Calculated properties

ErAu (Cmcm, #63) / r²SCAN / imaginary part of the interband dielectric function at 0.5 eV 65 / imaginary part of the interband dielectric function at 0.75 eV 51 / imaginary part of the interband dielectric function at 1 eV 41 / imaginary part of the interband dielectric function at 1.25 eV 36 / imaginary part of the interband dielectric function at 1.5 eV 24 / imaginary part of the interband dielectric function at 2 eV 14
La4SiTeSe2 (P2/m) / r2SCAN+rVV10 / imaginary part of the interband dielectric function at 0.5 eV 14 / imaginary part of the interband dielectric function at 0.75 eV 6.2 / imaginary part of the interband dielectric function at 1 eV 3.7 / imaginary part of the interband dielectric function at 1.25 eV 3.9 / imaginary part of the interband dielectric function at 1.5 eV 6.1 / imaginary part of the interband dielectric function at 2 eV 5.6
Y4CuZn3 (P4/mmm) / r²SCAN / imaginary part of the interband dielectric function at 3 eV 12 / imaginary part of the interband dielectric function at 5 eV 5.1
ScTiAl (P6$_{3}$/mmc, #194) / r²SCAN / imaginary part of the interband dielectric function at 0.5 eV 33 / imaginary part of the interband dielectric function at 0.75 eV 29 / imaginary part of the interband dielectric function at 1 eV 34 / imaginary part of the interband dielectric function at 1.25 eV 40 / imaginary part of the interband dielectric function at 1.5 eV 29 / imaginary part of the interband dielectric function at 2 eV 21